DFT results

| crystal | case | functional | remark | ⁷¹Ga quadrupolar coupling constant C_Q [MHz] |
|---|---|---|---|---|
| amorphous InGaZnO4 | Ga atom (bonded to 5 O; 3.12 Å from the defect) at an O vacancy holding two H (charge +2; as one H on metal and a hydroxyl; the missing O was bonded to 2 Ga and 1 Zn; nearest metals Ga at 2.0 Å, Zn at 2.1 Å, Ga at 2.5 Å, Ga at 3.1 Å and In at 3.4 Å) | HSE06 on r²SCAN geometries | such values missed their lab check; a learned potential made the glass | -13.2 |